{"formula": "TiGeTe6", "sg": "C2/m", "case": "electrons", "xc": "HSE06+SOC", "S at carrier concentration 1e+21 cm⁻³ and T = 600 K [μV/K]": -60}
{"formula": "BaNi₂S₄ (barium nickel sulfide)", "sg": "P2₁/m, no. 11", "case": "p-type carriers", "xc": "HSE06+SOC", "S at carrier concentration 1e+18 cm⁻³ and T = 600 K [μV/K]": 708, "S at carrier concentration 1e+19 cm⁻³ and T = 600 K [μV/K]": 510, "S at carrier concentration 1e+20 cm⁻³ and T = 600 K [μV/K]": 314, "S at carrier concentration 1e+21 cm⁻³ and T = 600 K [μV/K]": 137}
{"formula": "LaPdP (lanthanum palladium phosphide)", "sg": "P6₃/mmc, no. 194", "case": "p-type carriers", "xc": "r2SCAN+SOC", "remark": "The undoped crystal's own electrons and holes change the coefficient by 10 μV/K or more up to 10²⁰ per cm³ at 300 K, up to 10²¹ at 600 K and up to 10²¹ at 900 K, and the second set's often at heavier doping and lower temperature too. Those values, of which some even have their sign reversed, hang on the overlap, and on giving electrons and holes the same relaxation time. r2SCAN can close a real gap. HSE06 gives these bands no gap", "S at carrier concentration 1e+18 cm⁻³ and T = 600 K [μV/K]": -6, "S at carrier concentration 1e+19 cm⁻³ and T = 600 K [μV/K]": -6}
{"formula": "TaS₅ (tantalum sulfide)", "sg": "P2₁/m, no. 11", "case": "free carriers (electrons)", "xc": "HSE06+SOC", "S at carrier concentration 1e+21 cm⁻³ and T = 600 K [μV/K]": -6}